Computed values

formula & symmetry & system & theory & result \\
\hline
Li2MgTl & Fm-3m & - & r2SCAN meta-GGA & density of states within about 0.2 eV of the Fermi energy 0.285 states/eV per atom; ⟨v$_{F}$⟩ 10.63 10⁵ m/s \\
Pd$_{2}$In$_{3}$ & P$\bar{3}$m1 & - & DFT (PBE) & density of states within about 0.2 eV of the Fermi energy 0.310 states/eV per atom \\
L12 ScAl$_{3}$ & - & +1.6% (111) biaxial strain & WC & density of states within about 0.2 eV of the Fermi energy 0.341 states/eV per atom; ⟨v$_{F}$⟩ 6.860 10⁵ m/s \\
C15 ZrZn$_{2}$ & - & under uniaxial strain of -1% in the [001] direction & WC & density of states within about 0.2 eV of the Fermi energy 1.226 states/eV per atom \\
HfC2 & P6/mmm & - & MS2 & density of states within about 0.2 eV of the Fermi energy 0.265 states/eV per atom; ⟨v$_{F}$⟩ 9.007 10⁵ m/s \\
LiIrIn$_{2}$ & Fm$\bar{3}$m & - & r2SCAN meta-GGA & density of states within about 0.2 eV of the Fermi energy 0.342 states/eV per atom; ⟨v$_{F}$⟩ 9.551 10⁵ m/s \\
ZrRuNiSi2 & I-4m2 & - & LAK & density of states within about 0.2 eV of the Fermi energy 0.420 states/eV per atom \\
AlB2-type YB2 & P6/mmm & -1.5% biaxial strain in the (10-10) plane & WC & density of states within about 0.2 eV of the Fermi energy 0.328 states/eV per atom; ⟨v$_{F}$⟩ 5.930 10⁵ m/s; ΔE vs. the undeformed cell 7.494 meV per atom; mean biaxial stress (tension positive) -6.736 GPa \\
LuAu$_{2}$ & I4/mmm & - & WC & density of states within about 0.2 eV of the Fermi energy 0.319 states/eV per atom; ⟨v$_{F}$⟩ 7.079 10⁵ m/s \\
NbAl & I4$_{1}$/amd & - & RPBE & density of states within about 0.2 eV of the Fermi energy 0.585 states/eV per atom; ⟨v$_{F}$⟩ 4.243 10⁵ m/s \\
211 MAX phase V$_{2}$AlC & - & under 9 GPa & DFT-LDA & density of states within about 0.2 eV of the Fermi energy 0.510 states/eV per atom \\
Pt$_{7}$Cu & Fm$\bar{3}$m & - & DFT (PBE) & density of states within about 0.2 eV of the Fermi energy 1.264 states/eV per atom \\